Computed values

alpha-Al2O3, iron atom occupying an aluminum lattice site (FeAl), charge 0, spin 5/2, about C3 symmetry, nucleus: Al with 6 O at 1.85 to 1.97 Å, 2.82 Å from the atom with the most spin, mean of 3 alike by DD-PBE0 on HSE06 geometries => ²⁷Al quadrupolar coupling constant 1.99 MHz, N↑ − N↓ in the atom's Voronoi cell -0.001 electrons
2H-AlN, carbon in an interstitial position (C_{i}), charge +1, spin 1/2, about Cs symmetry, nucleus: Al with 4 N at 1.86 to 1.90 Å, 4.46 Å from the atom with the most spin, mean of 2 alike by r2SCAN on HSE06 geometries (remark: the sign means little, as η is near 1) => ²⁷Al quadrupolar coupling constant -2.46 MHz